Within ωB97M-V//r2SCAN+rVV10, Ta(NMe2)5 adsorbed on fluorinated α-Al2O3(0001), with 15.3 bridging F per nm² (0.73 intact molecules per nm²) (remark: not checked against measurements) is found to have an Ead (negative values indicate attraction to the surface) of -0.71 eV.
Within r2SCAN+rVV10//rev-vdW-DF2, CH3CHCH2 adsorbed on W(110) (remark: the same calculation in rev-vdW-DF2 missed its lab check) is found to have an adsorption energy, with more negative values meaning stronger binding of -2.19 eV and an E_form using CH4 gas and H2 gas as references of 0.98 eV.
Zn_i in β-trisilicon tetranitride (charge state +2) was studied in HSE06 hybrid DFT (remark: rough, as an atom is too loosely held to be harmonic), where its Zn self-force constant along the softest principal axis equals 1.4 eV/Å², its Zn self-force constant in the principal direction of intermediate stiffness equals 7.7 eV/Å² and its on-site IFC of Zn (stiffest axis) equals 7.7 eV/Å².
Within ωB97M-V/C-PCM//B3LYP-D4, the aqueous cleavage of the Si-N bond of Si(NH2)3-NH2 (a cluster model of silicon nitride) by water (helped by acetic acid) (3 further explicit waters, etchant at 1 mol/L, associative path) (remark: this method missed its lab check; in ωB97M-V/SMD it lies below a neighboring minimum, so is no barrier from that side) is found to have a Gibbs free energy change from the isolated reactants to the second transition state (hydrogen transfer) at 25 °C of 3.7 kJ/mol.
Within DFT-LDA, wurtzite GaN with Gd on 16.7% of the cation sites ((0001) film at -3% biaxial strain, one quasi-random Ga40Gd8N48 cell, uniform polarization reversal through the layered hexagonal structure) (remark: not checked against measurements) is found to have a polarisation switching barrier of 548.4 meV per formula unit and an energy difference between the reversed and initial states at fixed dopant positions of 5.8 meV per formula unit.
the Σ11 (113)[1-10] symmetric tilt grain boundary in bcc Nb was studied in LAK + Landauer transport (remark: the same calculation in r2SCAN missed its lab check), where its area-normalized resistance equals 0.624 fΩ m², its R̄ equals 54.0 % and its Landauer conductance divided by cross-sectional area equals 0.8648 ×10¹⁵ S/m².
A Ru atom (in C8H10O2Ru; bonded to 6 C, and to 3 Mo of the surface) of the adsorbed product of the step Ru(dmbd)(CO)3 → Ru(dmbd)(CO)2* + CO* (dmbd = 2,3-dimethylbutadiene) on Mo(110) (clean surface) (adsorbed at an areal density of 0.89/nm²) was studied in r2SCAN ΔSCF on r2SCAN+rVV10 geometries (remark: not checked against measurements; the product may have lower forms; less sure for a transition metal in a compound), where its core-level Ru 3d5/2 binding-energy shift (relative to Ru bonded to 7 C in gaseous Ru(dmbd)(CO)3, after adding the adsorbate-free surface's work function) equals -2.50 eV, its initial-state part of the Ru 3d5/2 shift (relative to Ru bonded to 7 C in gaseous Ru(dmbd)(CO)3, after adding the adsorbate-free surface's work function) equals 0.08 eV and its final-state (screening) part of the Ru 3d5/2 shift (relative to Ru bonded to 7 C in gaseous Ru(dmbd)(CO)3, after adding the adsorbate-free surface's work function) equals -2.58 eV.
An O atom (neighbours Ga at 1.91 Å (which has 3 O), Zn at 1.92 Å (4 O), Zn at 1.94 Å (3 O), Zn at 2.09 Å (4 O); 2.81 Å from the defect) at an O vacancy (charge +1; the missing O was bonded to 1 In, 1 Ga and 1 Zn; nearest metals Ga at 1.6 Å, Zn at 2.4 Å, In at 3.3 Å, Zn at 3.3 Å and Zn at 3.4 Å) in amorphous InGaZnO4 of low density (5.24 g/cm³) was studied in HSE06 on r2SCAN geometries (remark: a learned potential made the glass; this form is never the stable one in HSE06), where its s contribution to the local spin moment in the PAW sphere equals 0.008 electrons and its p contribution to the atom's net spin in its projector augmented-wave (PAW) sphere equals 0.062 electrons.
Within r2SCAN+rVV10, the reaction H* + H* → H2(g) (recombinative desorption) at neighbouring atoms of two dimers in one row (Si-H and Si-H) on otherwise clean Si(001)-2×1 under +3.0% in-plane strain (2.51 nm² simulation cell) (remark: not checked against measurements; a bare dimer is flat rather than buckled in some state; on this stretched face a flat dimer may be lower) is found to have a ΔE to the non-interacting products (reaction energy) of 2.07 eV, a surface reaction energy excluding product desorption of 2.05 eV and a ΔE_des of the gaseous product of 0.02 eV.
aqueous Ge-H bond hydrolysis in Ge(GeH3)2F-H (a Ge model cluster) (associative pathway in pure water, 3 extra explicit H2O) was studied in LC-ωPBE-D3(BJ)/SMD//B3LYP-D4 (remark: this method missed its lab check), where its ΔG of the reactant complex vs. separated reactants (25 °C) equals 20.9 kJ/mol, its ΔG(INT) vs. separated reactants (adduct, 25 °C) equals 18.7 kJ/mol, its G_rel of TS2 (Ge-H scission, 4 H transfers, T = 25 °C, isolated reactants as zero) equals 138.7 kJ/mol and its G(product complex) − G(separated reactants) at 25 °C equals 2.6 kJ/mol.
Within optB88-vdW//r2SCAN+rVV10, the reaction [CHO2]* + HfCp(NMe2)3 → NMe2* + [CHO2]Hf(C5H5)(NMe2)2* (HfCp(NMe2)3 = (cyclopentadienyl)tris(dimethylamido)hafnium) at a full inhibitor layer of HCOOH (bound by HCOOH + OH* → CHO2* + H2O; 6.7 per nm²), less one molecule per cell, on OH-terminated amorphous HfO2 (6.7 OH nm⁻²) (1.19 nm² periodic slab model) (remark: not checked against measurements; one patch of a glass that a learned potential made) is found to have an energy of the adsorbed products relative to the separated reactants of -1.46 eV.
Within r2SCAN+rVV10 with HSE06 band edges, Hf_Cd in wurtzite cadmium monosulfide in P63mc (each chemical potential set to the energy per atom of the pure element) (remark: not checked against measurements) is found to have a ΔHf (EF = E_VBM + Eg/2) of -2.02 eV and a q minimizing the formation energy E_f(q) at EF = Eg/2 above the VBM of 2 e.
Within PBEsol + dilute-defect thermodynamics, Mo5Si3 in I4/mcm (0.2 at.% excess Mo) (remark: the same calculation in r2SCAN missed its lab check on diffusion in compounds) is found to have an effective activation energy of Mo vacancy diffusion along the c axis at 300 °C (formation + migration) of 3.71 eV, an effective activation energy of Si vacancy diffusion along the c axis at 300 °C (formation + migration) of 1.77 eV, an apparent c-axis diffusion activation energy at 300 °C, Mo antisite–vacancy complex mechanism, formation plus migration of 4.58 eV, an apparent c-axis diffusion activation energy at 300 °C, Si antisite–vacancy complex mechanism, formation plus migration of 6.94 eV, an apparent activation energy for diffusion parallel to c by the Mo interstitial mechanism at 300 °C, formation and migration energies combined of 6.52 eV and an apparent activation energy for diffusion parallel to c by the Si interstitial mechanism at 300 °C, formation and migration energies combined of 5.78 eV.
Within PBEsol + Boltzmann transport with a constant mean free path, alpha-ThSi2-type calcium disilicide (r2SCAN-relaxed structure) (remark: not checked against measurements) is found to have a [ρ(B) − ρ(0)]/ρ(0) (orbital, B ⊥ J, mean of three axes, Bλ = 100 T nm) of 2.4 %, a [ρ(B) − ρ(0)]/ρ(0) (orbital, B ⊥ J, mean of three axes, Bλ = 1000 T nm) of 52 %, an orbital Δρ∥/ρ0 averaged over three axes at Bℓ = 100 T·nm of 0.91 % and an orbital Δρ∥/ρ0 averaged over three axes at Bℓ = 1000 T·nm of 17 %.
Within RPBE//rev-vdW-DF2, the reaction Ir(acac)* + O* → Ir(CH3C(O)CC(CH3)O)* + OH* on Ir(211) (acac: acetylacetonate) is found to have an Ea relative to separately adsorbed reactants of 1.82 eV.
Within HSE06 hybrid DFT, Mo_i in rhombohedral yttrium oxide fluoride (remark: this charge state isn't settled) is found to have a shortest Mo–O separation, defect charge 0 of 2.26 angstrom.
the surface dissociation step CH3NC(CH3)NCH* + * → CH3NC(CH3)NC* + H* on Al/Ni-terminated NiAl(110) was studied in r2SCAN+rVV10//rev-vdW-DF2 (remark: the same calculation in rev-vdW-DF2 missed its lab check), where its activation energy from the adsorbed reactant equals 0.92 eV.
formation of cyclo[CH2CH2CH2CH2CH]* and H* from cyclo[CH2CH2CH2CH2CH2]* on the Co(0001) facet was studied in rev-vdW-DF2, where its C-H separation at the saddle point for the dissociating bond equals 1.64 angstrom, its rigid-slab imaginary frequency at the first-order saddle point, given as a positive number equals 851 cm⁻¹, its Q_ads^TS (Bader, net) equals -0.21 e and its ZPVE correction to the forward barrier height equals -0.15 eV.
Os2Al3-type Ru2Al3(110) with 7.7 O atoms per nm², deposited at random and annealed (mean of 2 samples, 155 Å² surface cell) was studied in PBEsol + Boltzmann transport (remark: the same calculation in r2SCAN missed its lab check on pure metals), where its diffuse scattering fraction 1 - p (0 for specular scattering) equals 0.777, its surface-scattering contribution to the resistivity–thickness product per surface, thick-film limit, averaged over current directions equals 38.49 μΩ cm nm, its (ρ − ρ_bulk)·d per surface of a thick film, current parallel to [1-10] equals 25.76 μΩ cm nm and its (ρ − ρ_bulk)·d per surface of a thick film, current parallel to [001] equals 51.22 μΩ cm nm.
CH3C(CH3)CH3 adsorbed on Si-terminated tetragonal WSi2(112) was studied in optB88-vdW//rev-vdW-DF2 (remark: the same calculation in rev-vdW-DF2 missed its lab check), where its E_form using CH4 gas and H2 gas as references equals 1.15 eV.
The reaction Ca* + 2 F* + 2 Sn(acac)2(g) → Ca vacancy + Ca(acac)2(g) + 2 SnF(acac)(g) at a top Ca atom (originally bonded to 7 F) on CaF2(111) (1.52 nm² cell) was studied in ωB97M-V//r2SCAN+rVV10 (remark: r2SCAN+rVV10 missed its lab check on which materials etch), where its net reaction energy per atom removed equals 5.03 eV.
Within r2SCAN meta-GGA, a Ga atom (bonded to 4 O; 2.95 Å from the defect) at an O vacancy (charge 0; the missing O was bonded to 4 Zn; nearest metals Zn at 1.5 Å, Zn at 1.5 Å, Zn at 1.8 Å, Ga at 2.9 Å and Zn at 3.0 Å) in amorphous Ga-Zn oxide (Ga:Zn = 1:2) (remark: such values missed their lab check; a learned potential made the glass) is found to have a NQCC C_Q for Ga-71 of -10.7 MHz and an electric-field-gradient (EFG) asymmetry η of 0.67.
Within r2SCAN ΔSCF, an Al atom (bonded to 4 O at 1.85 to 1.99 Å; 1.6 Å from the defect's centre; 3.1 Å into the amorphous Al2O3 from the electrode's outer plane) at an O vacancy (2.0 Å into the amorphous Al2O3 from the electrode's outer plane) in a stack of amorphous Al2O3 sandwiched between TaN(001) electrodes with 4.8 additional O atoms/nm² (remark: atoms' shifts narrowly missed their lab check; one small model of the interface; the stack has a lower, rebuilt form; a lower structure may be missing; the shift's zero is unsure by a few tenths of an eV; the frozen core made Al's shifts 12% off in test molecules) is found to have an Al 2p binding energy shift with respect to the average in defect-free amorphous Al2O3 at 3–5.5 Å from the metal of -1.44 eV.
Within HSE06 hybrid DFT, H_i in cubic gallium(III) antimonide (lowest-energy state along the hop path) (remark: a rival form or path lies close; not checked against measurements) is found to have a relaxation volume of the defect with charge +1, electron chemical potential at the VBM of 16.0 Å³ and a relaxation volume in charge state +1 with the Fermi level at the conduction band minimum of 40.5 Å³.
Within ωB97M-V/SMD//B3LYP-D4, aqueous Ga-N scission with HCl as the etching species (Ga(OH)2(H2O)-NH2 cluster for GaN) (with 3 extra waters treated explicitly, 1 mol L⁻¹ preassembled etchant, metal first coordinates the incoming group) (remark: this method missed its lab check; the metal has fewer neighbors than in many solids, so may react far more easily than its film; the metal may hold too few waters; ωB97M-V's barriers on metals are below measured ones) is found to have a gas-phase electronic component of the free-energy barrier at 25 °C of 24.5 kJ/mol, a ΔΔG‡_solv (continuum model, 25 °C) of 24.1 kJ/mol, a zero-point vibrational energy (ZPVE) contribution to the Gibbs energy of activation at 25 °C of -8.2 kJ/mol, a thermal correction to ΔH‡ at 25 °C (ZPE not included) of 0.0 kJ/mol and an entropic component of the activation free energy (−TΔS, 25 °C) of -0.9 kJ/mol.
SiF4 adsorbed on Ge(100)-(2×1), with one Cl on each dimer atom (coverage 0.78 per nm², intact) was studied in ωB97M-V//r2SCAN+rVV10 (remark: not checked against measurements), where its Ead (negative values indicate attraction to the surface) equals -0.23 eV.
Within DFT-LDA, La-substituted wurtzite Al0.75Sc0.25N (8.33% cation-site substitution) ((0001) layer biaxially strained by 0%, one Al32Sc12La4N48 quasirandom cell, no configurational averaging) (remark: not checked against measurements) is found to have an open-circuit longitudinal sound velocity along the c axis of 8.28 km/s.
An In atom (neighbours O at 2.09, 2.12, 2.19, 2.21 and 2.21 Å; nearest metal Ga at 3.03 Å; 4.35 Å from the defect) at an O vacancy (charge +1; the missing O was bonded to 2 Ga and 1 Zn; nearest metals Ga at 1.8 Å, Ga at 1.9 Å, Zn at 2.2 Å, Zn at 3.6 Å and Zn at 3.7 Å) in amorphous In-Ga-Zn oxide (In:Ga:Zn = 1:4:1) was studied in r2SCAN meta-GGA (remark: a learned potential made the glass; this form is never the stable one in HSE06), where its s contribution to the local spin moment in the PAW sphere equals 0.003 electrons, its p contribution to the atom's net spin in its projector augmented-wave (PAW) sphere equals 0.001 electrons and its d spin density integrated over the atom's PAW sphere equals 0.000 electrons.
the gas-phase dissociative electron attachment e⁻ + EtC≡CEt → CH3CH2CCCH2CH2 + H⁻ (parent molecule: 3-hexyne) was studied in PBE0-D3(BJ)//ωB97X-D3(BJ) (remark: not checked against measurements), where its 0 K thermochemical threshold energy equals 3.59 eV.
Within HSE06 on r2SCAN+rVV10 geometries, Gd-doped polar orthorhombic Hf0.5Zr0.5O2 (Pca2₁) with Gd on 6.25% of cation sites and charge-compensating vacancies on 1.56% of O sites (-1% biaxially strained (001) film, disorder represented by a single Hf15Zr15Gd2O63 SQS, concerted polarization flip along the tetragonal pathway) (remark: 4f levels left out) is found to have a calculated E_gap (at the transition state) of 5.22 eV.
one Sb atom on free-standing monolayer h-BN with a four-atom hole (one N and its three neighbours) whose 6 rim atoms are replaced by O was studied in rev-vdW-DF2 on r2SCAN+rVV10 geometries (remark: the same calculation in r2SCAN+rVV10 missed its lab check), where its E_bind at the most favourable binding site, free-atom reference, positive when bound equals 0.21 eV, its ΔETS for atom permeation, referenced to the gas-phase atom equals 1.97 eV, its most favourable site energy, adatom on the perfect sheet taken as zero equals -0.04 eV and its transition-state energy of through-layer migration, adatom on the pristine layer as reference equals 2.14 eV.
Within r2SCAN with semicore states, an O atom (bonded to 1 Ga and 3 Zn at 1.86 to 2.27 Å) in amorphous indium gallium zinc oxide with an atomic ratio of In:Ga:Zn = 5:1:6 (defect-free quenched configuration #1) (remark: such values missed their lab check; a learned potential made the glass) is found to have a ¹⁷O quadrupole coupling constant (C_Q) of 2.73 MHz.